Simulation summary

We ran a mean-field microkinetic model on RPBE//rev-vdW-DF2 (worse than guessing on published processes) on thermal NiSi ALD (substrate: Ni/Si-terminated NiSi(111), sequence: Ni(CH2CHCH2)Cp/purge/SiH₂I₂/purge) (doses: 10 Pa for 2 s then 100 Pa for 10 s, with 5 s purges) (remark: this model missed its lab check; the model has no sink for the precursor's carbon, so any that stays limits growth; no growth of NiSi; that may be false, as this functional puts deposition too far uphill; not yet steady) and found that its net Ni GPC at 100 °C is 0.00 atoms/nm² and its net Si GPC at 100 °C is 0.00 atoms/nm².